First-principles data

When B2NP in Ima2 is calculated with DFT (PBEsol) (remark: doubtful: the gap is so narrow that the bands may be inverted), the electron effective mass m* is 0.37 m_0. When HgZnSn2O6 in R3 (+2.4% biaxial strain in the (0001) plane) is calculated with optB88-vdW (remark: doubtful: the gap is so narrow that the bands may be inverted), the electron effective mass m* is 0.09 m_0. We ran DFT (r2SCAN) on TiO2 (titanium dioxide) in R-3m and found that its electron effective mass m* is 0.97 m_0. In the lab, TiO2 (anatase, I41/amd) shows an electron mass of 1 m_e (approximate). We ran DFT (PBE) on Ba3HfZr2O9 in Cmmm ((001)-plane biaxial strain: +1.5%) and found that its electron effective mass m* is 0.48 m_0. We ran DFT (PBEsol) on Hg2Zn3S4Se in R3m and found that its electron effective mass m* is 0.07 m_0. When Rb3NaLi4S4 in P-43m is calculated with DFT (LDA), the electron effective mass m* is 0.35 m_0. We ran PBE+D3(BJ) on tridymite-type aluminum phosphate in P6_3mc ((0001)-plane biaxial strain: +2.4%) and found that its electron effective mass m* is 0.58 m_0. We ran DFT (PBEsol) on Ba3Ti2O7 in Fmm2 ((001)-plane biaxial strain: +2%) and found that its electron effective mass m* is 1.00 m_0. When K2Li8TaNbO10 in P1 is calculated with optB88-vdW (remark: doubtful), the electron effective mass m* is 6.67 m_0. We ran PBE+D3(BJ) on CdHgPCl in Pmm2 ((010)-plane biaxial strain: -2.4%) and found that its electron effective mass m* is 0.16 m_0. We ran DFT (PBE) on Li4PH in I4_1/a and found that its electron effective mass m* is 0.35 m_0. We ran RPBE on Ca2SbF in P4/mmm and found that its electron effective mass m* is 0.13 m_0. We ran DFT (PBEsol) on SnPtS4 in P-3m1 and found that its electron effective mass m* is 0.40 m_0. When a 2D sheet of Bi2Te2Se (in-plane strain: +0.8%, biaxial) is calculated with DFT (PBEsol), the electron effective mass m* is 0.08 m_0. When LiH2OCl in Cmcm (+1.5% biaxial strain in the (100) plane) is calculated with DFT (PBE), the electron effective mass m* is 0.48 m_0. We ran DFT (PBE) on Na2PtH4 in I4/mmm ((100) in-plane biaxial strain of +3%, no out-of-plane cell relaxation) and found that its electron effective mass m* is 0.52 m_0. We ran DFT (PBE) on SnGeSi4 in P3m1 (remark: doubtful: the gap is so narrow that the bands may be inverted) and found that its electron effective mass m* is 0.15 m_0. We ran DFT (PBE) on Ba4CdO5 in I4/mmm and found that its electron effective mass m* is 0.49 m_0. We ran DFT (PBE) on Ba2NI in R-3m and found that its electron effective mass m* is 0.57 m_0. We ran WC on a 2D sheet of WTe2 (tungsten ditelluride) (uniaxial strain εxx = -3%, x ∥ shortest lattice vector) and found that its electron effective mass m* is 0.43 m_0. When Ba3Ti2SnO9 in Amm2 (ε = +2.4% along [001], all other strain components zero) is calculated with DFT (PBE), the electron effective mass m* is 2.81 m_0. We ran DFT (PBEsol) on Cs2SnCl6 in Fm-3m (at 1 GPa) and found that its electron effective mass m* is 0.48 m_0. We ran DFT (LDA) on CuAu-ordered GaAlN2 in P-4m2 and found that its electron effective mass m* is 0.27 m_0. When a 2D sheet of GeTe (germanium telluride) is calculated with rev-vdW-DF2 (remark: doubtful), the electron effective mass m* is 0.12 m_0. We ran DFT (r2SCAN) on MgZn4S5 in Cm (on the lattice of CdZn4S5) and found that its electron effective mass m* is 0.20 m_0. We ran DFT (PBE) on SrMgF4 in P4/mmm and found that its electron effective mass m* is 0.52 m_0. When Y2ScGaN4 in R-3m (-4.5% uniaxial strain along [1-100], other dimensions held) is calculated with DFT (r2SCAN) (remark: doubtful), the electron effective mass m* is 0.32 m_0. When TiSO5 in Pnma ((001)-plane biaxial strain: -1.6%) is calculated with DFT (r2SCAN) (remark: doubtful), the electron effective mass m* is 1.11 m_0. When Ag2TaNbO6 in R3 (at 6 GPa) is calculated with DFT (PBEsol), the electron effective mass m* is 0.45 m_0. We ran DFT (r2SCAN) on SrAl2SnO6 in I-42m (at 6 GPa) and found that its electron effective mass m* is 0.39 m_0. We ran DFT (PBE) on a 2D sheet of MoSSe and found that its electron effective mass m* is 0.54 m_0. We ran TASK on HfTiZr2O8 in I-42m and found that its electron effective mass m* is 3.23 m_0.